DFT (r2SCAN) gives a (2-1-13) slab of Zr6Ti2Re (space group R-3) a surface energy of 1.73 J/m². DFT (r2SCAN) predicts that the (001) surface of Y4Si3H4Br4F10 (space group P-1) has a surface energy of 0.01 J/m². r2SCAN+rVV10 predicts that the (111) surface of Mn2TeS (space group Pmn21) has a surface energy of 0.57 J/m². r2SCAN+rVV10 gives a (0 0 1) slab of K2ZnV2O7 (space group P-421m) a surface energy of 0.47 J/m². DFT (r2SCAN) predicts that a (0001) slab of GaNb3S6 (space group P6322) has a surface energy of 0.12 J/m². DFT (r2SCAN) predicts that a (1 1 0) slab of LiFe2Ru6Al3 (space group Immm) has a surface energy of 2.45 J/m². DFT (r2SCAN) predicts that a (1 0 1) slab of BeAl4Te7 (space group C2) has a surface energy of 0.36 J/m². r2SCAN+rVV10 gives a (2 0 1) slab of Cs2PbTe4 (space group Pnma) a surface energy of 0.26 J/m². DFT (r2SCAN) predicts that a (1 1 0) slab of Rb4Ga4Ge19 (space group P-43n) has a surface energy of 0.91 J/m². DFT (r2SCAN) predicts that a (1 0 3) slab of W2B (ditungsten boride) (space group I4/mcm) has a surface energy of 3.45 J/m². r2SCAN+rVV10 predicts that a (2 0 -3) slab of PtSiS3 (space group C2/m) has a surface energy of 0.18 J/m². DFT (PBEsol) predicts that the (100) surface of La4AlS3 (space group Pm-3m) has a surface energy of 0.69 J/m².